Simulation summary

Crystal & Space group & Case & Functional & Remark & Result & measured \\
\hline
ScRhAl & Pnma & (210) surface plane & DFT (r2SCAN) & - & electron work function 4.00 eV & - \\
BaSr4O5 & C2/m & - & hybrid DFT (HSE06) & - & electron complexity factor (HSE06) 1.7; HSE06 electron effective mass along the lightest direction 0.42 m_0; maximum eigenvalue of the electron effective mass tensor at the HSE06 level 0.81 m_0; minimum vertical separation between the two lowest conduction bands near the CBM (HSE06) 1.6 eV; assured HSE06 conduction-band complexity factor 1.2; assured conduction-band density of states effective mass at the HSE06 level 0.60 m_0 & - \\
Ga₂SiTe & I-42d & - & hybrid DFT (HSE06) & - & theoretical direct band gap 1.55 eV; theoretical fundamental gap including spin–orbit effects 1.26 eV & - \\
Hg5Te4Se & R3m & neutral Hg vacancy, Hg-rich & r2SCAN+rVV10 & - & formation energy 1.12 eV & - \\
iron monoboride (FeB) & Cmcm & - & DFT (r2SCAN) & - & shear modulus 180 GPa; Young's modulus 437 GPa & FeB (Pnma): Young's modulus = 343 GPa (298 K) \\
LiCuMnO₄ & Imma & (110) surface plane & RPBE & on (110), N next to Mn, H to O & RPBE dissociative adsorption energy of NH₃ (adjacent fragments) -0.06 eV & - \\
In4SnSb4 & I4/m & - & r2SCAN+rVV10 & - & crystal density 7.07 g/cm3; decomposition energy (negative if stable) 287 meV/atom; energy of cohesion 2.70 eV atom⁻¹; total DOS at the Fermi energy 0.56 per eV per atom & - \\
PtGa & P6₃/mmc & - & DFT (r2SCAN) & - & shear modulus 45 GPa; Young's modulus 123 GPa & - \\
silver aluminum disulfide (AgAlS₂) & P3m1 & - & the study of doping limits (r2SCAN, against HSE06's band edges) & - & n-type doping limit below the conduction band minimum 1.35 eV & - \\
Y₂₇BN₂₆ & Fm-3m & - & r2SCANh & - & formation energy -1.86 eV atom⁻¹ & - \\
Ti₅Rh₆Ge & P2/m & - & DFT (r2SCAN) & - & maximum local magnetic moment 0.49 μ_B; Js 0.00 T; modulus of the electron spin polarization P(EF) 0.00 %; energy gain of the FM state over the most stable alternative spin configuration -12 meV per magnetic atom & - \\
SbSiTe₃ & R-3 & - & r2SCAN+rVV10 & - & r2SCAN full-QHA average linear CTE at 300 K 13.1 10⁻⁶/K; fraction of the positive contribution to thermal expansion canceled by modes with negative Grüneisen parameters at 300 K (r2SCAN) 0.00 %; lowest linear thermal expansion coefficient in any direction at 300 K (r2SCAN) 10.1 10⁻⁶/K; largest principal value of the r²SCAN thermal expansion tensor at 300 K 15.6 10⁻⁶/K & - \\